DFT results

With r²SCAN, we obtain for the (0001) surface plane of Mo4V (space group R-3m) (t_film = 8.9 Å) a surface energy per unit area of 3.30 J m-2.
With r²SCAN, we obtain for the (1 1 0) surface plane of Zn2AuTi (space group Fm-3m) (t_film = 8.7 Å) a surface energy per unit area of 1.21 J m-2.
Calculations on the (11-20) surface plane of HgNa4P2 (space group R-3m) (t_film = 12.4 Å) with GGA-PBEsol yield a surface energy per unit area of 0.41 J m-2.
With PET-OMAD-S (machine-learned potential), we obtain for the (11-20) surface of Pb4GeTe5 (space group R-3m) (6.7 Å film) a surface energy per unit area of 0.52 J m-2.
Calculations on the (1 1 1) surface plane of Co (space group Fm-3m) (t_film = 14.0 Å) with TM (remark: doubtful: it includes the strain energy of another functional's geometry) yield a surface energy per unit area of 2.77 J m-2. Experimentally, Co (Fm-3m) has a mean surface energy of 2.282 J/m² (high temperature, near melting point).
Calculations on the (1 1 0) surface plane of Sc4Y (space group I4/mmm) (t_film = 7.0 Å) with rev-vdW-DF2 (remark: doubtful: it includes the strain energy of another functional's geometry) yield a surface energy per unit area of 1.20 J m-2.
With N12, we obtain for the (1 0 1) surface plane of Zn4Rh5Si (space group P4/mmm) (t_film = 8.7 Å) (remark: doubtful: it includes the strain energy of another functional's geometry) a surface energy per unit area of 2.22 J m-2.
With CHGNet 0.3.0 (machine-learned potential), we obtain for the (0001) surface plane of PuCl3 (space group P63/m) (t_film = 8.3 Å) a surface energy per unit area of 0.08 J m-2.
With GGA-PBEsol, we obtain for the (10-10) surface plane of AlNi4Hf2Mg (space group P-3m1) (t_film = 3.6 Å) a surface energy per unit area of 2.60 J m-2.
Calculations on the (001) surface of Zr6Ru5Pd (space group Immm) (6.9 Å film) with r2SCAN+rVV10 (remark: doubtful: it includes the strain energy of another functional's geometry) yield a surface energy per unit area of 2.45 J m-2.
With PET-OMAD-S (machine-learned potential), we obtain for the (11-20) surface plane of Al2InBAs4 (space group R3m) (t_film = 3.9 Å) a surface energy per unit area of 0.44 J m-2.
With r²SCAN, we obtain for the (10-10) surface plane of GaRhLa (space group P-62m) (t_film = 12.3 Å) a surface energy per unit area of 1.12 J m-2.
Calculations on the (1 0 1) surface plane of CuCo2Zr2 (space group P4/mbm) (t_film = 12.2 Å) with optB88-vdW (remark: doubtful: it includes the strain energy of another functional's geometry) yield a surface energy per unit area of 2.07 J m-2.
With MACE-MPA-0 (machine-learned potential), we obtain for the (0 0 1) surface plane of Sn6InRh4 (space group I-42m) (t_film = 14.5 Å) a surface energy per unit area of 0.87 J m-2.
With MACE-MPA-0 (machine-learned potential), we obtain for the (1 1 0) surface plane of CuNi2Ti (space group P4/mmm) (t_film = 8.6 Å) a surface energy per unit area of 1.60 J m-2.
Calculations on the (11-20) surface plane of MoTaN (space group R3m) (t_film = 5.9 Å) with r2SCAN+SOC (remark: doubtful: it includes the strain energy of another functional's geometry) yield a surface energy per unit area of 2.66 J m-2.
Calculations on the (0 0 1) surface plane of InMgSr3 (space group Cmcm) (t_film = 5.8 Å) with GGA-PBEsol yield a surface energy per unit area of 0.51 J m-2.
With r2SCAN+rVV10, we obtain for the (11-20) surface plane of NiRh3Ru4 (space group P-6m2) (t_film = 5.4 Å) (remark: doubtful: it includes the strain energy of another functional's geometry) a surface energy per unit area of 3.41 J m-2.
Calculations on the (11-20) surface plane of TiWSiC3 (space group P3m1) (t_film = 6.3 Å) with r2SCAN+SOC (remark: doubtful: it includes the strain energy of another functional's geometry) yield a surface energy per unit area of 2.04 J m-2.
Calculations on the (0 0 1) surface plane of Al2Zn4Sc3 (space group C2/m) (t_film = 14.5 Å) with DFT-LDA (remark: doubtful: it includes the strain energy of another functional's geometry) yield a surface energy per unit area of 1.54 J m-2.
With r2SCAN+D3(BJ)-ATM, we obtain for the (10-10) surface plane of VCsI3 (space group P63/mmc) (t_film = 20.7 Å) (remark: not the ground state) a surface energy per unit area of 0.15 J m-2.
Calculations on the (001) surface of ZrNiGe (space group Pnma) (10.9 Å film) with PET-OMAD-S (machine-learned potential) yield a surface energy per unit area of 2.36 J m-2.
Calculations on the (101) surface of Nb2Ru3Al (space group P4/mmm) (11.7 Å film) with GGA-PBEsol yield a surface energy per unit area of 2.99 J m-2.
Calculations on the (0001) surface plane of Zn2Pt3Ti2 (space group R-3m) (t_film = 6.6 Å) with GGA-PBEsol yield a surface energy per unit area of 1.05 J m-2.